First-principles data

a-InGaZnO4 (low density, 4.75 g/cc), O atom (neighbours Ga at 1.82 Å (which has 4 O), In at 2.08 Å (5 O), In at 2.18 Å (5 O)), defect-free, quenched sample 1, 1 eV broadening, energy scale calibrated to ZnO's measured peak; r2SCAN with a full core hole (remark: such values missed their lab check; a learned potential made the glass); E_peak (O K-edge XAS, peak 5 of 5): 542.6 eV
amorphous In-Ga-Zn oxide (In:Ga:Zn = 5:1:6), O atom (neighbours Zn at 1.94 Å (which has 4 O), In at 2.16 Å (6 O), In at 2.20 Å (5 O)), defect-free, quenched sample 1, 1 eV broadening, energy scale calibrated to ZnO's measured peak; LAK with a full core hole on r2SCAN geometries (remark: such values missed their lab check; a learned potential made the glass); E_peak (O K-edge XAS, peak 5 of 5): 545.7 eV
a-InGaZnO (In:Ga:Zn = 2:1:2), O atom (neighbours Ga at 1.92 Å (which has 5 O), Zn at 2.00 Å (4 O), In at 2.04 Å (5 O)), defect-free, quenched sample 2, 1 eV broadening, energy scale calibrated to ZnO's measured peak; r2SCAN with a full core hole (remark: such values missed their lab check; a learned potential made the glass); E_peak (O K-edge XAS, peak 5 of 5): 546.6 eV
amorphous In-Ga oxide (In:Ga = 1:1), O atom (neighbours Ga at 1.81 Å (which has 4 O), Ga at 1.83 Å (4 O), In at 2.19 Å (6 O); 1.63 Å from the defect) at an O vacancy (charge +2; the missing O was bonded to 1 In and 3 Ga; nearest metals In at 2.0 Å, Ga at 2.3 Å, Ga at 2.5 Å, Ga at 2.6 Å and Ga at 2.9 Å), 1 eV broadening, energy scale calibrated to ZnO's measured peak; LAK with a full core hole on r2SCAN geometries (remark: such values missed their lab check; a learned potential made the glass); E_peak (O K-edge XAS, peak 5 of 6): 544.0 eV; E_peak (O K-edge XAS, peak 6 of 6): 547.4 eV